First-principles data

According to r2SCAN meta-GGA, diffusion of the interstitial F along the Σ11 (113)[1-10] symmetric tilt grain boundary in L12 Al3Sc (remark: not checked against measurements) has an energy of the defect at the boundary minus that of the same defect in bulk Al<sub>3</sub>Sc of -1.32 eV.